Within DD-PBE0 on HSE06 geometries, a Mn atom occupying a Mg lattice site in B1 magnesium monoxide (charge 0, spin 5/2, about Oh symmetry, nucleus: Mg with 6 O at 2.06 to 2.11 Å, 4.22 Å from the atom with the most spin, mean of 6 alike) is found to have a quadrupole coupling eQVzz/h of ²⁵Mg of -1.90 MHz and a net spin on the atom (in its Voronoi cell) of 0.003 electrons.